- RbHfO2F (Pmma, No. 51): r2SCAN+rVV10 enthalpy of formation -3.5 eV/atom
- MnVO4 (Cc, No. 9): r2SCAN+U enthalpy of formation -2.2 eV/atom
- Zr2Nb2Fe3 (P6/mmm): r²SCAN enthalpy of formation 0.0 eV/atom
- ScZrGe (Pnma, No. 62): r²SCAN enthalpy of formation -0.8 eV/atom
- PtSiS (Pc): r2SCANh enthalpy of formation -0.9 eV/atom
- ZrNbCo (Fddd, No. 70): PBE enthalpy of formation -0.2 eV/atom
- Na3GaSnO5 (Pna21): r²SCAN enthalpy of formation -1.9 eV/atom
- TiNi4Zn3 (Im-3m, No. 229): PBE enthalpy of formation -0.2 eV/atom
- MnCrF6 (C2/c, No. 15): r2SCAN+U enthalpy of formation -2.9 eV/atom
- TmPt4Tl (F-43m, No. 216): r²SCAN enthalpy of formation -0.8 eV/atom
- MnTi4N5 (R-3m): r²SCAN enthalpy of formation -1.6 eV/atom
- Sn (Pmma, No. 51), treated as non-magnetic: r²SCAN enthalpy of formation 0.1 eV/atom; vs measured: Sn (α, cubic, Fd-3m): formation enthalpy -2 kJ/mol (relative to β-Sn)
- Sn2P2Se6 (R-3, No. 148): HSE06+D3 enthalpy of formation -0.3 eV/atom
- Cs4CaNi3F12 (R-3m, No. 166): r²SCAN enthalpy of formation -2.9 eV/atom
- Ni2Au7P (P63/mmc): r²SCAN enthalpy of formation -0.1 eV/atom
- Li2NiMn2O5 (Immm, No. 71): r2SCAN+U enthalpy of formation -1.9 eV/atom
- Gd4Fe9Co5 (R-3m): r²SCAN enthalpy of formation -0.1 eV/atom
- La3MnN4H (I4/mcm, No. 140): r²SCAN enthalpy of formation -1.2 eV/atom
- Li4NiWO6 (C2): PBE enthalpy of formation -1.9 eV/atom
- AlBO3 (P21/c): HSE06 enthalpy of formation -2.8 eV/atom
- VOsSi (Pnma, No. 62): r²SCAN enthalpy of formation -0.5 eV/atom
- K2Na8O5 (R-3m, No. 166): r2SCAN+rVV10 enthalpy of formation -1.3 eV/atom
- Mo3Te3Se (R-3, No. 148): r2SCAN+rVV10 enthalpy of formation -0.4 eV/atom
- dhcp Nd (P63/mmc): r²SCAN enthalpy of formation 0.0 eV/atom